First-principles data

Within RPBE + Boltzmann transport, GaPtSc [Pnma] (remark: the same calculation in r2SCAN missed its lab check) is found to have an electron mean free path at 295 K, as ρλ over the phonon-limited resistivity (along a) of 4.30 nm, an electron mean free path at 295 K, as ρλ over the phonon-limited resistivity (along b) of 4.68 nm, an electron mean free path at 295 K, as ρλ over the phonon-limited resistivity (along c) of 5.13 nm, a current-weighted electron mean free path at 295 K (along a) of 4.86 nm, a current-weighted electron mean free path at 295 K (along b) of 5.11 nm and a current-weighted electron mean free path at 295 K (along c) of 5.85 nm.